Calculated properties

MnCuGa, (11-20) film, about 8 Å thick, with Li for the outermost Cu; DFT-r2SCAN; density of electronic states g(E) within roughly 0.2 eV on either side of the Fermi level: 0.524 states/eV per atom; spin polarization P close to the Fermi level: -43.73 %; largest local spin magnetic moment μ$_{spin}$: 3.852 μB
W2Mo3 in I4/mmm, (110) surface, 6.7 Å film; DFT-PBEsol; density of electronic states g(E) within roughly 0.2 eV on either side of the Fermi level: 0.959 states/eV per atom